TlZnPO4 (space group P21)
functional: r²SCAN+SOC
valence spin splitting: 3 meV
conduction spin splitting: 21 meV

Y2MnB6 (space group Pbam)
functional: r²SCAN
electrons per atom (filled shells, Y 4d): 2.1
band centre from the Fermi level (filled shells, Y 4d): -3.71 eV
electrons per atom (filled shells, Mn 3d): 5.6
band centre from the Fermi level (filled shells, Mn 3d): -2.69 eV
electrons per atom (filled shells, B 2p): 2.5
band centre from the Fermi level (filled shells, B 2p): -4.10 eV

KBiSnI6 (space group P312)
functional: r²SCAN+rVV10
calculated least direct gap: 2.26 eV
calculated band gap with spin-orbit coupling: 1.31 eV

TiTa2NbC4 (space group P2/m)
functional: r²SCAN
resistivity times mean free path along worst axis: 9.51 ×10⁻¹⁶ Ω m²